{"compound": "amorphous SiO2 with 4.1 OH per nm²", "system": "reaction O-H* + O-Si(nPr)Cl2* → (O)2Si(nPr)Cl* + HCl (later ligand exchange; following O-H* + Si(nPr)Cl3 → O-Si(nPr)Cl2* + HCl; the grafted Si is bonded to one O of the surface), 1.45 nm² cell", "method": "r2SCAN+rVV10", "remark": "one patch of a glass that a learned potential made", "Bader charge of the reacting Si atom at the transition state [e]": 3.04, "Bader charge of the reacting Cl atom at the transition state [e]": -0.70}
{"compound": "non-crystalline Si3N4 with 4.3 surface NH2 and 4.3 surface NH per square nanometer", "system": "reaction Mo(CO)6 → MoC6O6(NH2)* (in which the surface's Si-N bond parts, with what it took from the surface in brackets) at a full inhibitor layer of trichloro(propyl)silane (bound by Si(nPr)Cl3 + H* → SiC3H7Cl2* + HCl; 2.6 per nm²), lateral cell area: 1.16 nm²", "method": "r2SCAN+rVV10", "remark": "an unconfirmed saddle; one patch of a glass that a learned potential made; the slab has a lower form", "Bader charge of the reacting Si atom at the transition state [e]": 3.13, "Bader charge of the reacting N atom at the transition state [e]": -1.25, "Bader charge of the reacting C atom at the transition state [e]": 0.91, "Bader charge of the reacting O atom at the transition state [e]": -1.32}